Computed values

According to r2SCAN, quasi-harmonic to first order, Mg4CdS5 (space group No. 166) has a mean linear thermal expansion coefficient at room temperature from r2SCAN of 16.5 ×10⁻⁶ K⁻¹, a r2SCAN average linear TEC in the range 300–1000 K of 17.5 ×10⁻⁶ K⁻¹, an average Grüneisen parameter at room temperature (r2SCAN) of 1.86 and a r2SCAN thermal pressure coefficient at room temperature of 3.85 MPa/K.
According to r2SCAN+rVV10, quasi-harmonic to first order, SnONH (space group No. 12) has a mean linear thermal expansion coefficient at room temperature from r2SCAN of 6.8 ×10⁻⁶ K⁻¹, a r2SCAN average linear TEC in the range 300–1000 K of 8.9 ×10⁻⁶ K⁻¹, an average Grüneisen parameter at room temperature (r2SCAN) of 0.67, a r2SCAN thermal pressure coefficient at room temperature of 1.46 MPa/K, a r2SCAN a-axis CTE at room temperature of 10.9 ×10⁻⁶ K⁻¹ and a r2SCAN lattice thermal expansion coefficient (1/b)(db/dT) at room temperature of 4.6 ×10⁻⁶ K⁻¹.